DFT results

Within r²SCAN, Zr3RhPt2ZnAl2 in Amm2 is found to have an interband ε2 (3 eV) of 15 and an interband ε2 (5 eV) of 9.9.
Within r²SCAN, Ca2PtZn in P21/m is found to have an interband ε2 (0.5 eV) of 47, an interband ε2 (0.75 eV) of 32, an interband ε2 (1 eV) of 24, an interband ε2 (1.25 eV) of 19, an interband ε2 (1.5 eV) of 12 and an interband ε2 (2 eV) of 11.